Simulation summary

Q: What does rev-vdW-DF2 give for the reaction Al(Me-amd)I* → Al(Me-amd)* + I* on Al-terminated NiAl(100) (Me-amd: N,N'-dimethylacetamidinate)?
A: The d(Al–I) at the transition state for the bond being cleaved is 2.95 Å, the ν$_{imag}$ of the transition state (magnitude, slab frozen) is 41 cm^-1, the q$_{ads}$(TS), net Bader charge is -2.49 e and the ZPE correction to the forward barrier is -0.03 eV.

Q: What does rev-vdW-DF2 give for the Al(C$_2$H$_5$)I$_2$* → Al(C$_2$H$_5$)I* + I* step on Al-terminated D0₂₃-ZrAl$_3$(110)?
A: The d(Al–I) at the transition state for the bond being cleaved is 3.32 Å, the ν$_{imag}$ of the transition state (magnitude, slab frozen) is 17 cm^-1, the q$_{ads}$(TS), net Bader charge is -1.11 e and the ZPE correction to the forward barrier is -0.01 eV.

Q: What does rev-vdW-DF2 give for the reaction Al(N(CH3)2)I2* → Al(N(CH3)2)I* + I* on Al/Cu-terminated η2-CuAl(001) (axes b < c < a)?
A: The d(Al–I) at the transition state for the bond being cleaved is 4.02 Å, the ν$_{imag}$ of the transition state (magnitude, slab frozen) is 21 cm^-1, the q$_{ads}$(TS), net Bader charge is -0.57 e and the ZPE correction to the forward barrier is -0.02 eV.